Computed values

formula  space group  system  method  remark  result
SrSe2  I4/mcm  -  GGA-PBEsol  without LO-TO splitting  highest-frequency Γ mode without LO–TO splitting 259 1/cm
Y5N3P2  R-3m  on the lattice of Sc5N3P2  DFT-LDA  -  computed Eg 0.00 eV